Calculated properties

Crystal, Method, Conduction band offset of GaAs with respect to Al0.0625Ga0.9375As0.625P0.375 [eV], Valence band offset of Al0.0625Ga0.9375As0.625P0.375 with respect to GaAs [eV], Theoretical bandgap of Al0.0625Ga0.9375As0.625P0.375 [eV], Theoretical bandgap of GaAs [eV]
Al0.0625Ga0.9375As0.625P0.375–GaAs heterointerface (substrate: GaAs(001)), HSE06+SOC, -0.222, -0.143, 1.669, 1.304